Calculated properties

RPBE//r2SCAN+rVV10 predicts that the reaction H* + H* → H2(g) (recombinative desorption) at the two atoms of one dimer (Si-H and Si-H) on otherwise clean Si(001)-2×1, calculated in a cell of four dimers (1.18 nm² cell) (remark: not checked against measurements) has a reaction energy to the separated products of 1.68 eV, a reaction energy to the adsorbed products, before desorption of 1.70 eV and an E_des of the gaseous product of -0.02 eV.
DD-r2SCAN predicts that substitutional Ru (RuGe) in Ge-I (spin magnetic moments of 0 and 1 μB in charge states 0 and -1, respectively) (remark: one charge would lose its carrier to a band) has a charge-state transition level (-/0) referenced to the VBM of 0.72 eV and a charge-state transition level (-/0) under the CBM of -0.02 eV.
scalar-relativistic r2SCAN predicts that an isolated pair of neutral Cs and Pt atoms (lowest electronic state found, classical scattering by the repulsive part of the potential, Pt striking Cs at rest, by laboratory energy) (remark: not checked against measurements) has a nuclear stopping cross section per target atom at a projectile energy of 247 eV of 679 eV Å², a nuclear stopping cross section per target atom at a projectile energy of 740 eV of 1380 eV Å², a nuclear stopping cross section per target atom at a projectile energy of 2468 eV of 2710 eV Å² and a nuclear stopping cross section per target atom at a projectile energy of 7404 eV of 4550 eV Å².
HSE06-D3(BJ)//r2SCAN+rVV10 gives the reaction Ru(tmm)(CO)3 → Ru(tmm)(CO)2* + CO (Ru(tmm)(CO)3 = tricarbonyl(trimethylenemethane)ruthenium) on amorphous WO3 with 4.1 OH per nm² (a model of tungsten's native oxide) (1.46 nm² cell) (remark: not checked against measurements; one patch of a glass that a learned potential made) a reaction energy from the separated reactants to the adsorbed products of 0.68 eV, an E(separated products) − E(separated reactants) of 0.79 eV and a product desorption energy of 0.11 eV.
rev-vdW-DF2 predicts that CH3NHCH2 on W(110) has a shortest C–W bond length between adsorbate and surface of 2.27 angstrom, a shortest N–W bond length between adsorbate and surface of 2.23 angstrom, a length of the longest C-H bond within the adsorbed species of 1.13 angstrom, a length of the longest C-N bond within the adsorbed species of 1.50 angstrom and an intra-adsorbate N–H bond length of 1.03 angstrom.
HISS gives a substitutional Os impurity at the Si site (OsSi) in β-Si3N4 (spin magnetic moments of 0 and 1 μB in charge states -2 and -3, respectively) (remark: one charge is never the lowest (negative U); the spin is unsure; such values missed their lab check) a PL FWHM (0 K, electron capture, initial charge -2) of 0.50 eV and a PL FWHM (0 K, hole capture, initial charge -3) of 0.58 eV.
r2SCAN with semicore states gives an O atom (bonded to 1 In, 2 Ga and 1 Zn at 1.86 to 2.29 Å) in InGaZnO4 with an amorphous structure (defect-free, melt-quenched sample 5) (remark: such values missed their lab check; a learned potential made the glass) a ¹⁷O QCC (C_Q) of -3.32 MHz.
r2SCAN meta-GGA gives rocksalt GaN co-doped with 4.17% Be on the cation sublattice and 4.17% O on the anion sublattice (fully relaxed, single Ga46Be2N46O2 SQS) (remark: not checked against measurements) a lattice parameter a of 4.216 angstrom.
r2SCAN+rVV10 predicts that wurtzite AlN with Mg on 25% of the cation sites and Zr on 25% of the cation sites, with the dopants filling whole columns along c (stress-free, Al24Mg12Zr12N48 cell, single domain) (remark: not checked against measurements) has a second-order elastic constant C11 of 284 GPa, a second-order elastic constant C12 of 145 GPa, a second-order elastic constant C13 of 118 GPa, a second-order elastic constant C33 of 206 GPa and a second-order elastic constant C44 of 101 GPa.
HSE06 ΔSCF on r2SCAN geometries gives an O atom (neighbours Zn at 1.94 Å (which has 4 O), In at 2.08 Å (6 O), In at 2.17 Å (6 O), In at 2.18 Å (5 O); 2.93 Å from the defect) at an O vacancy holding two H (charge 0; as two H on metals; the missing O was bonded to 4 In; nearest metals In at 2.1 Å, In at 2.1 Å, In at 2.3 Å, In at 2.5 Å and In at 3.5 Å) in amorphous indium zinc oxide with an atomic In:Zn ratio of 1:1 (remark: not checked against measurements; a learned potential made the glass; includes a lasting rearrangement of the glass) a ΔBE(O 1s) relative to the O mean in the defect-free film of 0.44 eV.
optB88-vdW//rev-vdW-DF2 gives the reaction Ru(cymene)(chd)* → Ru(cyclo[C(C(CH3)2)CHCHC(CH3)CHCH])(chd)* + H* on Ru(0001) precovered with 5.7 NH per nm² (1.59 nm² cell, chd: 1,3-cyclohexadiene, cymene: p-cymene) (remark: the same calculation in rev-vdW-DF2 missed its lab check on clean surfaces' barriers; the barrier may be too high, as the path starts above the reactants' lowest state; any barrier to entering the layer is left out) an E_TS − E(gas-phase reactant) of -0.23 eV.
a collision-limit estimate on ωB97M(2)//PBE0-D3(BJ) predicts that the gas-phase reaction Ni(acnac)2 → Ni(acnac) + acnac (acnac: 4-methylamino-3-penten-2-onato) (remark: not checked against measurements; a ground state's spin is unsure) has a log10 of the upper-bound first-order rate constant (s⁻¹) in the high-pressure limit at 200 °C of -15.9, a log10 of the upper-bound first-order rate constant (s⁻¹) in the high-pressure limit at 300 °C of -9.5 and a log10 of the upper-bound first-order rate constant (s⁻¹) in the high-pressure limit at 400 °C of -5.1.
ωB97X-D3(BJ) gives gaseous Ti(NH2)3⁻ (singlet, anion of: triamidotitanium) (remark: a ground state's spin is unsure; more diffuse functions might bind the anion more; the ion is at best metastable) a vibrational zero-point energy of 1.901 eV.
ωB97M-V//ωB97X-D3(BJ) predicts that the gas-phase dissociation WF5(OEt)⁻ → WF5 + OEt⁻ (remark: not checked against measurements) has a dissociation energy D_0 of 4.73 eV.
LAK + Boltzmann transport with a constant mean free path gives inverse perovskite Ti3AlN (relaxed using the r2SCAN functional) (remark: the same calculation in r2SCAN missed its lab check; the lattice has imaginary phonons at 295 K in one or more functionals) an ordinary Hall coefficient R_0 in the weak-field limit at 295 K (negative for electron-like carriers) of 2.88 ×10⁻¹⁰ m³/C.
scalar-relativistic r2SCAN gives a single gas-phase pair of neutral Ar and Cr atoms (lowest electronic state obtained, classical binary collision, repulsive part of the potential only, chromium on argon at rest, incident energy in the lab frame) (remark: not checked against measurements) a nuclear stopping cross section per target atom at a projectile energy of 230 eV of 373 eV Å², a nuclear stopping cross section per target atom at a projectile energy of 690 eV of 639 eV Å², a nuclear stopping cross section per target atom at a projectile energy of 2302 eV of 1070 eV Å² and a nuclear stopping cross section per target atom at a projectile energy of 6905 eV of 1480 eV Å².
r2SCAN meta-GGA gives heavily selenium-doped GaAs (F-43m, 1.4×10²¹ dopant atoms/cm³ on 6.25% of the arsenic sites) (neutral dopants arranged periodically, fixed undoped r2SCAN cell, without spin-orbit interaction) (remark: the same calculation in HSE06 missed its lab check; the sampled k-points may miss some valleys) an electron Drude effective mass of 0.240 m_e and an unscreened Drude plasma energy of 2.81 eV.
HSE06 on r2SCAN+rVV10 geometries predicts that HfO2 (polar orthorhombic Pca2₁) doped with Mg on 3.12% of the cation sublattice and charge-balanced by vacancies on 1.56% of O sites ((111) film, +3% biaxial strain, Hf31MgO63 SQS cell, homogeneous polarization switching via the tetragonal phase) (remark: the tetragonal structure is no minimum here, so the path may pass by others) has a calculated energy gap (at the transition state) of 5.75 eV.
PBEsol (partly with r2SCAN force constants) + T-matrix and Boltzmann transport predicts that a substitutional Cl impurity at the O site (ClO) in α-Al2O3 (R-3c) (defect charge +1, concentration 1e20 cm⁻³, carrier-phonon scattering not included) (remark: the same calculation in r2SCAN missed its lab check on dopants that give free carriers; the defect's scattering is probably a little low) has an in-plane (⊥ c) lattice thermal conductivity at 300 K of 31.2 W/m·K and a c-axis lattice thermal conductivity κ_L at 300 K of 31.8 W/m·K.
r2SCAN meta-GGA predicts that a substitutional H impurity at the O site (HO) in ferroelectric LiTaO3 (R3c) has an unpaired-electron count n_unp at a net charge of +1 of 0.0 and an unpaired-electron count n_unp at a net charge of 0 of 1.
HSE06 on r2SCAN+rVV10 geometries predicts that 2D GeS (monolayer, SnS prototype) (at +4% strain along the armchair axis with the other axis held, uniform polarization reversal at fixed lattice) (remark: not checked against measurements; not at this method's own saddle) has an activation barrier for polarization switching of 719.04 meV per 4-atom cell.
harmonic transition-state theory on RPBE//rev-vdW-DF2 gives the decomposition of adsorbed Al(acac)(CH3CH(CH2)CH3)2 to adsorbed Al(CH3CH(CH2)CH3)2 and adsorbed acetylacetonate on the Al/Sc-terminated (111) surface of Al3Sc (acac: acetylacetonate) (remark: DFT didn't follow the whole path) a log10 of the reverse rate constant in s⁻¹ at 300 °C, per site at unit coverages of 2.2 and a log10 of the reactive sticking coefficient at 300 °C of -18.6.
DLPNO-CCSD(T)/CBS//B3LYP-D4 plus ωB97M-V/SMD solvation gives Si-Si bond cleavage in SiH2(OH)-SiH2OH (a cluster model of silicon) by HF in aqueous solution (microsolvated by 3 extra waters, 1 mol/L etchant, associative route) (remark: this method missed its lab check; the change with temperature is unreliable) a log10 of the per-bond transition state theory rate in s⁻¹ at 80 °C in 1 M etchant of 0.5.
r2SCAN+rVV10 gives the reaction OH(surface) + 1/2 F2(g) → F(surface) + 1/2 O2(g) + 1/2 H2(g) on reconstructed hydroxylated hexagonal La2O3(0001) (OH-terminated) with 10.0 OH/nm² replaced by F (1.20 nm^2 surface supercell) (remark: not checked against measurements; a rebuilt layer, which a real surface needn't reach) a mean reaction energy between zero coverage and this coverage of -1.12 eV.
ωB97M-V//ωB97X-D3(BJ) predicts that the gas-phase ion-pair formation e⁻ + SnMe3(dmp) → SnMe2(dmp)⁺ + CH3⁻ + e⁻ (dmp: 3-dimethylaminopropyl) (remark: not checked against measurements) has a thermochemical onset at 0 K of 7.32 eV.
LAK predicts that TaPd2 (Immm) (remark: not checked against measurements) has a S_F, summed over both spins of 31.7 Å⁻², a v_F (Fermi-surface average) of 6.07 ×10⁵ m/s and a density of states at the Fermi level of 0.563 states/(eV atom).
r2SCAN+rVV10 gives the reaction Mo(cht)(CO)3 → Mo(cht)(CO)2* + CO* (Mo(cht)(CO)3 = tricarbonyl(cycloheptatriene)molybdenum) at a full inhibitor layer of bis(dimethylamino)dimethylsilane (bound by SiMe2(NMe2)2 → SiC6H17N2* + ½ H2; 2.0 per nm²) on bare Mo(110) (1.54 nm² cell) (remark: the inhibitors move aside, over an unknown barrier) a shorter reacting Mo-C distance at the transition state of 1.96 angstrom, a longer reacting Mo-C distance at the transition state of 3.10 angstrom and a reacting Mo-Mo distance at the TS of 3.12 angstrom.
ωB97M-V//ωB97X-D3(BJ) predicts that the gas-phase dissociation Ru(acac)2(CO)⁻ → Ru(acac)2⁻ + CO (acac: acetylacetonato) (remark: not checked against measurements) has a dissociation energy D_0 of 1.63 eV.
r2SCAN on r2SCAN+rVV10 geometries predicts that a free-standing (100) film of 8 cation layers cut from polar orthorhombic (Pca21) Hf0.5Zr0.5O2 (polar axis c, Hf and Zr in alternate planes, bare) (remark: not checked against measurements) has a surface energy (mean of both faces) of 1.61 J/m^2, a total energy relative to the bulk m-phase (P21/c) of 374.8 meV per cation, a parent-crystal ΔE vs. bulk monoclinic (P21/c) of 54.6 meV per cation and a vacuum level difference between the polar faces (positive minus negative) of -0.30 eV.
r2SCAN+rVV10 gives a short-circuited SrIrO3/PbTiO3/SrIrO3 (001) capacitor with a tetragonal P4mm film and SrO-terminated electrodes (17 cation layers, TiO2-terminated, cubic perovskite SrIrO3 strained to match the film, abrupt interfaces, single domain) (remark: not checked against measurements; carriers spilled into the film in r2SCAN+rVV10, so barriers and fields reflect a pinned band edge, not the interface) an electric field in the film perpendicular to the interfaces (positive in the polarisation direction) of -4.7 MV/cm.
harmonic transition-state theory on r2SCAN+rVV10//rev-vdW-DF2 predicts that the splitting of SiF2N(CH3)2* into N(CH3)2* and SiF2* on the NiSi2(111) surface with silicon as the outermost layer (remark: the same calculation in rev-vdW-DF2 missed its lab check on barriers) has a log₁₀ of the forward rate constant k_f (s⁻¹) at 200 °C of 6.8, a log₁₀ of the forward rate constant k_f (s⁻¹) at 300 °C of 7.9, a log₁₀ of the forward rate constant k_f (s⁻¹) at 400 °C of 8.7 and a log10 of the reverse rate constant in s⁻¹ at 300 °C, per site at unit coverages of 10.0.
r2SCAN+rVV10 on rev-vdW-DF2 geometries predicts that an ordered monolayer of the carboxylic acid C5H10O2 (R-COOH → RCOO* + ½ H2, R = butyl) on bare Ta(110) (remark: not checked against measurements; a small difference, which magnifies errors; at one density or more, a carboxylate has bent over, and binds through its carbon too) has a differential reaction energy per molecule from 3.72 to 4.35 molecules/nm² (negative = favorable) of -7.4 eV and a differential reaction energy per molecule from 4.35 to 5.21 molecules/nm² (negative = favorable) of -0.3 eV.